First-principles data

1. orthorhombic silicon carbodiimide nitride (No. 41), K on the C site (K$_\text{C}$): hybrid DFT (HSE06) (remark: this charge state isn't settled) nearest-neighbour K–C distance, charge state +3 2.90 Å, off-center displacement of K (charge state +3) 1.69 Å, nearest-neighbour K–N distance, charge state +2 2.76 Å, off-center displacement of K (charge state +2) 1.37 Å, nearest-neighbour K–N distance, charge state 0 2.48 Å, off-center displacement of K (charge state 0) 2.46 Å